crystal  case  method  remark  result
CCl₄ on the (101) face of low-cristobalite SiO₂ bearing 4.9 single silanol groups per nm²  intact molecule, surface coverage 0.61 nm^-2  r2SCAN+rVV10  -  shortest H-bond distance r(H···Cl), surface O-H donor 2.59 Å; largest change in C–Cl bond distance upon adsorption 0.015 Å
SOCl₂ on hydroxylated anatase TiO₂(001) with 4.7 terminal OH per nm²  intact molecule, surface coverage 0.78 nm^-2  r2SCAN+rVV10  the real surface's reconstruction is left out  shortest H···O hydrogen-bond distance (surface O-H donor) 2.01 Å; largest change in S–Cl bond distance upon adsorption -0.017 Å; largest change in S–O bond distance upon adsorption 0.010 Å
BuNH2 adsorbed on β-Si3N4(0001) with 6.0 F and 6.0 NH per nm²  intact molecule, surface coverage 0.67 nm^-2  r2SCAN+rVV10  -  shortest H···N hydrogen-bond distance (surface N-H donor) 2.02 Å
dicobalt hexacarbonyl tert-butylacetylene adsorbed on amorphous InGaZnO4 with 6.9 OH per nm²  intact molecule, surface coverage 0.43 nm^-2  r2SCAN+rVV10  one small patch, and a learned potential made the glass; the surface is metastable, as it has a lower form  shortest H···O hydrogen-bond distance (surface O-H donor) 2.12 Å; largest change in Co–C bond distance upon adsorption 0.012 Å
SiH2(NEt2)2 adsorbed on hydroxylated rutile SnO2(110), with 4.7 terminal OH and 4.7 bridging OH per nm²  intact molecule, surface coverage 0.58 nm^-2  r2SCAN+rVV10  the gap nearly closes, so it's sensitive to the cell and method; at best metastable, as a reacted form is lower in r2SCAN+rVV10  shortest H-bond distance r(H···N), surface O-H donor 1.83 Å; largest change in Si–N bond distance upon adsorption 0.048 Å; largest change in C–N bond distance upon adsorption 0.024 Å; largest change in Si–H bond distance upon adsorption -0.010 Å
Ge(OMe)4 adsorbed on hydroxylated α-Al2O3(0001), with 15.3 bridging OH per nm²  intact molecule, surface coverage 0.73 nm^-2  r2SCAN+rVV10  -  shortest H···O hydrogen-bond distance (surface O-H donor) 1.94 Å; largest change in Ge–O bond distance upon adsorption 0.019 Å; largest change in C–O bond distance upon adsorption 0.012 Å
RuO4 adsorbed on 4H-SiC(0001), with one OH on each top Si atom  coverage 1.02 per nm², intact  r2SCAN+rVV10  the gap nearly closes, so it's sensitive to the cell and method; an idealized termination  shortest H···O hydrogen-bond distance (surface O-H donor) 2.11 Å; largest change in Ru–O bond distance upon adsorption 0.004 Å
HF on AlN(101̄0) where each outermost Al holds one OH and each outermost N holds one H  intact molecule, surface coverage 1.08 nm^-2  r2SCAN+rVV10  the surface is metastable, as it has a lower form  length of the shortest F-H···O H-bond, measured from the adsorbate H atom to the acceptor 1.37 Å; largest change in F–H bond distance upon adsorption 0.099 Å
W(CO)₆/O-terminated TiN(111), O filling the next N layer, one in three O bearing H  intact molecule, surface coverage 1.08 nm^-2  r2SCAN+rVV10  an idealized termination  shortest H···O hydrogen-bond distance (surface O-H donor) 1.95 Å
HCl adsorbed on fluorinated MgO(111), with 13.1 bridging F per nm²  intact molecule, surface coverage 1.09 nm^-2  r2SCAN+rVV10  -  length of the shortest Cl-H···F H-bond, measured from the adsorbate H atom to the acceptor 2.08 Å; largest change in Cl–H bond distance upon adsorption 0.005 Å
HCl adsorbed on Si(100)-(2×1) with one OH and one H per dimer, all OH on the same side of the row  intact molecule, surface coverage 0.85 nm^-2  r2SCAN+rVV10  -  length of the shortest Cl-H···O H-bond, measured from the adsorbate H atom to the acceptor 1.54 Å; largest change in Cl–H bond distance upon adsorption 0.078 Å
HCl on GaN(0001) terminated by a 3:1 mix of OH and H₂O on the top Ga atoms  intact molecule, surface coverage 0.95 nm^-2  r2SCAN+rVV10  the slab has an unscreened polarization field; the surface is metastable, as it has a lower form; at best metastable, as a reacted form is lower in r2SCAN+rVV10  length of the shortest Cl-H···O H-bond, measured from the adsorbate H atom to the acceptor 1.46 Å; largest change in Cl–H bond distance upon adsorption 0.108 Å
imidazole adsorbed on amorphous Si2N2O with 1.7 NH2, 3.4 OH and 3.4 NH per nm²  coverage 0.85 per nm², intact  r2SCAN+rVV10  one small patch, and a learned potential made the glass; the surface is metastable, as it has a lower form  shortest H-bond distance r(H···N), surface O-H donor 1.77 Å; largest change in N–H bond distance upon adsorption 0.015 Å; largest change in C–N bond distance upon adsorption -0.015 Å